Computed values

Within MS-B86bl, RhPd3 in Pmmn (using the RhNi3 cell parameters) is found to have a density of states within about 0.2 eV of the Fermi energy of 1.603 states/eV per atom.
IrRuZnGa in F-43m was studied in PBEsol, where its density of states within about 0.2 eV of the Fermi energy equals 0.933 states/eV per atom, its average band velocity magnitude at EF equals 4.344 10⁵ m/s, its Voigt–Reuss–Hill shear modulus equals 98.03 GPa, its isotropic Young's modulus in the Voigt–Reuss–Hill (VRH) scheme equals 258.1 GPa, its single-crystal elastic constant C11 equals 319.8 GPa and its single-crystal elastic constant C12 equals 192.3 GPa.
Within HSE06, ordered Mg0.5Cd0.5S0.5Se0.5 in R3m (+1.5% [0001] uniaxial strain) is found to have a unit-cell edge length a of 4.163 Å, a unit-cell parameter c of 41.55 Å, a mass per unit volume of 3.958 g/cm³, a ⟨dNN⟩ of 2.537 Å, a d_min(Mg–first shell) of 2.463 Å and a distance from Mg to its farthest first-shell neighbor of 2.592 Å.
Within HSE06, FeRh4AuGa2 in P4/mmm (under biaxial strain of +3% in the (001) plane, other dimensions fixed) is found to have a magnetization M of 0.7 Bohr magnetons per atom.